DFT results

Compound; Theory; Remark; Result
a single Ru adatom on W(110), with half a layer of O in threefold hollows (2×1); transition-state theory on r²SCAN+rVV10; "this method missed its lab check on barriers; the adatom is metastable, as it's lower once it enters or rearranges the surface"; "single-path hopping rate in the most favourable direction at 25 °C 1.9e-06 s⁻¹; single-path hopping rate in the most favourable direction at 100 °C 0.0092 s⁻¹; single-path hopping rate in the most favourable direction at 250 °C 150 s⁻¹; single-path hopping rate in the most favourable direction at 400 °C 32000 s⁻¹"
Si_1 on clean TiN(100); transition-state theory on rev-vdW-DF2 with r²SCAN+rVV10's prefactor; the same calculation in r2SCAN+rVV10 missed its lab check on barriers; "single-path hopping rate in the most favourable direction at 25 °C 0.0072 s⁻¹; single-path hopping rate in the most favourable direction at 100 °C 6.4 s⁻¹; single-path hopping rate in the most favourable direction at 250 °C 15000 s⁻¹; single-path hopping rate in the most favourable direction at 400 °C 1.1e+06 s⁻¹"
a single N adatom on Ta(110); transition-state theory on RPBE with r²SCAN+rVV10's prefactor; the same calculation in r2SCAN+rVV10 missed its lab check on barriers; "single-path hopping rate in the most favourable direction at 25 °C 2.5e-09 s⁻¹; single-path hopping rate in the most favourable direction at 100 °C 5.2e-05 s⁻¹; single-path hopping rate in the most favourable direction at 250 °C 4.2 s⁻¹; single-path hopping rate in the most favourable direction at 400 °C 2300 s⁻¹"
a single Ag adatom on Ag(100); transition-state theory on r²SCAN+rVV10; this method missed its lab check on barriers; "single-path hopping rate in the most favourable direction at 25 °C 1700 s⁻¹; single-path hopping rate in the most favourable direction at 100 °C 120000 s⁻¹; single-path hopping rate in the most favourable direction at 250 °C 1.5e+07 s⁻¹; single-path hopping rate in the most favourable direction at 400 °C 2.2e+08 s⁻¹"
single Mo adatom on the Cu(100) surface whose outermost layer is one-quarter Ag; transition-state theory on PBEsol with r²SCAN+rVV10's prefactor; "not checked against measurements; the adatom is metastable, as it's lower once it enters or rearranges the surface; the added element's arrangement is assumed"; "single-path hopping rate in the most favourable direction at 25 °C 2200 s⁻¹; single-path hopping rate in the most favourable direction at 100 °C 160000 s⁻¹; single-path hopping rate in the most favourable direction at 250 °C 2e+07 s⁻¹; single-path hopping rate in the most favourable direction at 400 °C 2.9e+08 s⁻¹"
Ta monomer on Ir(111); transition-state theory on r²SCAN+rVV10; this method missed its lab check on barriers; "single-path hopping rate in the most favourable direction at 25 °C 400 s⁻¹; single-path hopping rate in the most favourable direction at 100 °C 37000 s⁻¹; single-path hopping rate in the most favourable direction at 250 °C 6.6e+06 s⁻¹; single-path hopping rate in the most favourable direction at 400 °C 1.2e+08 s⁻¹"
isolated Co adatom on a pseudomorphic Ir monolayer on Ru(0001); transition-state theory on RPBE with r²SCAN+rVV10's prefactor; "not checked against measurements; the added element's arrangement is assumed"; "single-path hopping rate in the most favourable direction at 25 °C 3.5e+08 s⁻¹; single-path hopping rate in the most favourable direction at 100 °C 2e+09 s⁻¹; single-path hopping rate in the most favourable direction at 250 °C 1.5e+10 s⁻¹; single-path hopping rate in the most favourable direction at 400 °C 4.6e+10 s⁻¹"
single Ni adatom on the Ni(100) surface; transition-state theory on RPBE; the same calculation in r2SCAN+rVV10 missed its lab check on barriers; "single-path hopping rate in the most favourable direction at 25 °C 4.7 s⁻¹; single-path hopping rate in the most favourable direction at 100 °C 1100 s⁻¹; single-path hopping rate in the most favourable direction at 250 °C 600000 s⁻¹; single-path hopping rate in the most favourable direction at 400 °C 1.9e+07 s⁻¹"
a single In adatom on Mo(110); transition-state theory on RPBE with r²SCAN+rVV10's prefactor; the same calculation in r2SCAN+rVV10 missed its lab check on barriers; "single-path hopping rate in the most favourable direction at 25 °C 7.7e+08 s⁻¹; single-path hopping rate in the most favourable direction at 100 °C 3.7e+09 s⁻¹; single-path hopping rate in the most favourable direction at 250 °C 2.2e+10 s⁻¹; single-path hopping rate in the most favourable direction at 400 °C 5.8e+10 s⁻¹"
single Ru adatom on the Co(0001) surface whose outermost layer is one-quarter Si; transition-state theory on r²SCAN+rVV10 with RPBE's prefactor; "not checked against measurements; the added element's arrangement is assumed"; "single-path hopping rate in the most favourable direction at 25 °C 2.2e+09 s⁻¹; single-path hopping rate in the most favourable direction at 100 °C 9.7e+09 s⁻¹; single-path hopping rate in the most favourable direction at 250 °C 5.2e+10 s⁻¹; single-path hopping rate in the most favourable direction at 400 °C 1.3e+11 s⁻¹"
adsorbed Cu monomer on ML 1T-PtSe2; transition-state theory on PBEsol with r²SCAN+rVV10's prefactor; the same calculation in r2SCAN+rVV10 missed its lab check on barriers; "single-path hopping rate in the most favourable direction at 25 °C 3.8e+09 s⁻¹; single-path hopping rate in the most favourable direction at 100 °C 1.3e+10 s⁻¹; single-path hopping rate in the most favourable direction at 250 °C 5.4e+10 s⁻¹"
isolated W adatom on a pseudomorphic Ru monolayer on Rh(111); transition-state theory on RPBE with PBEsol's prefactor; "not checked against measurements; the added element's arrangement is assumed"; "single-path hopping rate in the most favourable direction at 25 °C 4400 s⁻¹; single-path hopping rate in the most favourable direction at 100 °C 250000 s⁻¹; single-path hopping rate in the most favourable direction at 250 °C 2.5e+07 s⁻¹; single-path hopping rate in the most favourable direction at 400 °C 3.1e+08 s⁻¹"